compound; space group; case; method; net magnetic moment [μB per atom]
hexagonal CuO₆PbSc₂; P6̄m2; -; PBE; 0.03
orthorhombic C₄CoGd₂; Ibam; -; PBE+U; 2.09
rhombohedral Ni₄Pd₃; R3̄m; spins ferromagnetic; PBE; 0.51
MnFeNi6; P4/mmm; -; PBE; 1.24